First-principles data

Q: What does PBEsol+SOC give for Ca2MnBr6 (P-31m)?
A: The maximum spin magnetic moment on a single atom is 4.411 Bohr magnetons and the largest magnitude of the atomic orbital moment μL is 0.010 Bohr magnetons.

Task: estimate the HSE06 result for neutral copper on the aluminum site (site 1 of 7) in Pt4CuAl7 (R3m) (48-atom cell, μi = μi(pure element)) (remark: doubtful: it includes the strain energy of another functional's geometry).
Answer: energy of formation 1.55 eV

Task: estimate the r²SCAN result for a rhodium-for-aluminum substitution in D019 trititanium aluminide (1/6 substitution).
Answer: lattice parameter a 5.716 Å, lattice parameter c 4.648 Å, avg. dopant–NN distance (12 neighbors) 2.844 Å and relative change in volume per atom -0.746 %

Task: estimate the SevenNet-l3i5 (machine-learned potential) result for In6AlGaPtO8 (F-43m).
Answer: enthalpy of formation -1.61 eV per atom

Q: What does r²SCAN give for a neutral Si-on-C antisite in Ge2SiC (R3m) (28-atom cell)?
A: The DOS near EF (about ±0.4 eV) is 0.087 states/eV per atom.

Task: estimate the optPBE-vdW result for a neutral arsenic vacancy defect in Yb4Rh7As6 (Im-3m) (supercell of 34 atoms) (remark: 4f moments left out).
Answer: DOS near EF (about ±0.4 eV) 0.439 states/eV per atom and maximum spin magnetic moment on a single atom 0.000 Bohr magnetons

Q: What does GGA-PBEsol give for HfTa4Ir5 (P4/mmm)?
A: The DOS near EF (about ±0.2 eV) is 0.752 states/eV per atom, the Voigt–Reuss–Hill shear modulus is 101.3 GPa, the Young's modulus (Voigt–Reuss–Hill average) is 271.7 GPa, the C11 is 444.2 GPa, the C12 is 172.3 GPa and the C13 is 213.9 GPa.

Q: What does GGA-PBEsol give for Ta substituting for Cu in chalcopyrite CuInS2 (I-42d) (1 in 8) (remark: doubtful: the moment doesn't fit the electron count, so bands are partly filled on this k-mesh)?
A: The cell spin magnetic moment is 0.808 Bohr magnetons and the maximum spin magnetic moment on a single atom is 0.286 Bohr magnetons.

Task: estimate the r²SCAN result for the (0001) surface plane of indium(I) selenide (P6_3/mmc) (t_film = 5.6 Å).
Answer: electron affinity χ 3.54 eV

Q: What does r²SCAN give for a neutral germanium vacancy defect in Ga2GeBi (I-42d) (32-atom cell, μi = μi(pure element)) (remark: doubtful: it includes the strain energy of another functional's geometry)?
A: The energy of formation is 1.92 eV.

Q: What does HSE06 give for the (0001) surface plane of MgAg3Ga3 (R-3) (t_film = 10.4 Å) (remark: doubtful: it includes the strain energy of another functional's geometry)?
A: The γ_surf is 0.98 J/m2.

Q: What does mBEEF give for the (101) surface plane of PtTe (P4_2/mmc) (t_film = 13.6 Å)?
A: The vacuum work function is 5.11 eV.

Task: estimate the r²SCAN result for the (100) surface plane of BaNiO2 (Cmcm) (t_film = 8.4 Å).
Answer: electron affinity χ 3.21 eV

Task: estimate the r2SCAN+D3(BJ) result for a two-dimensional crystal of Ni5SiSe2 (I4/mmm) (layer count 2).
Answer: calculated VBM–CBM gap 0.00 eV

Q: What does EAM (force field) give for the (110) surface of Ti3Co2Al (P4/mmm) (4.0 Å film)?
A: The γ_surf is 1.54 J/m2.

Q: What does r²SCAN give for the (11-20) surface plane of Y2CN2O2 (P-3m1) (t_film = 7.4 Å)?
A: The electron affinity χ is 1.25 eV.